* YRu2Zn3 (P6/mmm, no. 191): DFT-PBEsol elastic constant C33 280.2 GPa, elastic constant C44 60.97 GPa, Poisson's ratio (Hill average) 0.341, longitudinal speed of sound in a polycrystal 4.971 km/s, transverse speed of sound in a polycrystal 2.441 km/s, elastic Debye temperature 323.5 K